Computed values

VASP (PBEsol with hybrid band edges) run on beryllium-doped GaP containing 25 mol% GaAs, with a dopant concentration of 10^18.9 cm⁻³, after growth in 10^−1 bar of hydrogen at 800 °C and anion share 0.4 followed by annealing at 475 °C (remark: in holes, at the solubility limit) finished: log10 of the doping limit per cm³ = 19.21
r²SCAN+U run on Ba2FeO4 (space group I4/mmm) finished: volume = 15.1 Å³/atom
r2SCAN run on cubic SnTb₃C (space group Pm3̄m, No. 221) finished: volume = 23.6 Å³/atom
RPBE run on orthorhombic FeCrP₂ (space group Pmn2₁, No. 31), (011) facet finished: adsorption energy of OH by RPBE = -0.33 eV
LDA run on Zr3Co2RuSb3 (space group I-4m2) finished: formation energy = -0.74 eV/atom
HSE06 run on tetragonal ZnTl₂F₄ (space group I4/mmm, No. 139) finished: calculated band gap = 4.79 eV
r²SCAN+rVV10 run on trigonal Sn₂GeS₆ (space group P3̄1m, No. 162) finished: formation energy = -0.43 eV/atom
learned potential, on a structure that it relaxed and DFT didn't run on hexagonal GaCu (space group P6/mmm, No. 191), (0001) facet finished: adsorption energy of H by a learned potential, on a structure that it relaxed and DFT didn't = -0.06 eV, adsorption energy of CH3 by a learned potential, on a structure that it relaxed and DFT didn't = 0.75 eV, adsorption energy of H less that of CH3 by a learned potential, on a structure that it relaxed and DFT didn't = -0.81 eV